Simulation summary

1. BiSO (I4/mmm): MACE-MPA-0 (machine-learned potential) elastic constant C44 10.86 GPa, Poisson's ratio (Hill average) 0.369